Rh4Sb4SeS3 (R3), +1.5% biaxial strain in the (0001) plane by SevenNet-l3i5 (machine-learned potential) → energy relative to the unstrained cell 3.586 meV/atom, mean in-plane stress, positive in tension 2.006 GPa